DFT results

Compound & Symmetry & Case & Method & Remark & Result \\
\hline
PdScNS & P4/mmm & - & mBEEF & - & volume 14.2 Å³/atom \\
NaHTe & P21/m & - & r²SCAN & doubtful & hole mass (harmonic mean over directions) 0.591 m_e \\
Sn2Nb & I4/mmm & - & TM & doubtful: it includes the strain energy of another functional's geometry & energy relative to the Fddd structure -10.92 meV/atom \\
Al2FeSc & Cmcm & ferromagnetic (100) sheets with alternating magnetization & r²SCAN & - & theoretical band gap 0.00 eV \\
ZrCoMnSi2 & I-4m2 & - & MACE-MPA-0 (machine-learned potential) & - & lowest optical phonon at the zone centre (negative if imaginary) 144.9 cm⁻¹ \\
ZnSc4As4S & R3m & - & PET-OMAD-S (machine-learned potential) & without LO-TO splitting & highest zone-center phonon frequency 367 cm-1 \\
FeRuP4 & P2/m & - & HSE & - & hole mass (harmonic mean over directions) 0.299 m_e \\
Li2SrGeSe4 & I-42m & at 1 GPa & DFT-LDA & - & theoretical smallest direct gap 0.984 eV \\
Ta2WO8 & P1 & on the lattice of V2WO8 & HSE & - & theoretical smallest direct gap 2.461 eV; median energy of the optical transitions 7.636 eV \\
NpI3 & - & 2D form & HISS & - & electron affinity 3.69 eV \\
K2OsBr6 & Fm-3m & +2% uniaxial strain along [111], other dimensions held & HSE & - & net magnetic moment 0.22 μB/atom \\
Zn3Ta2Zr & P4/mmm & - & TM & - & density of states within about 0.2 eV of the Fermi level 0.475 states/eV per atom \\
PtIr & I41/amd & - & HSE & doubtful: it includes the strain energy of another functional's geometry & formation energy 0.06 eV/atom \\
MoBaF6 & R-3 & - & GGA-PBEsol & - & formation energy -3.01 eV/atom \\
BaYPdNiO5 & P4mm & - & r²SCAN & - & lattice constant a 3.904 Å; lattice constant c 7.605 Å; density 6.752 g/cm³; mean distance to the nearest neighbour 2.095 Å; shortest distance from Ba to its first shell of neighbours 2.762 Å; longest distance from Ba to its first shell of neighbours 2.992 Å \\
ZnBa2SeO6 & Fm-3m & - & GGA-PBEsol & - & formation energy -1.82 eV/atom \\
SNF3 & Pnma & - & rev-vdW-DF2 & doubtful: two programs disagree under rev-vdW-DF2 & volume 15.6 Å³/atom \\
ordered GeSe0.25Te0.75 & Pm & - & GW (G0W0 from HSE06) & - & theoretical band gap 0.29 eV \\
MnCo4Ga3 & Pmmm & +1.6% biaxial strain in the (100) plane & r²SCAN & doubtful & net magnetic moment 0.63 μB/atom \\
C10H8N2S2 & P21/c & at 6 GPa & DFT-LDA & - & theoretical band gap 2.19 eV \\
Ga2Ge3S3Te3 & R3m & - & r2SCAN+rVV10 & - & density of states within about 0.4 eV of the Fermi level 0.210 states/eV per atom \\
Cu7Au3 & C2/m & uniaxial strain ε = +2.4% along [100] & HISS & - & theoretical band gap 0.00 eV \\
Rh3IrAl4 & P4/mmm & - & GGA-PBEsol & without LO-TO splitting & highest zone-center phonon frequency 420 cm-1 \\
HfWSi2C4 & P3m1 & P3m1 order with 30% unlike pairs & GGA-PBEsol & - & volume 12.3 Å³/atom \\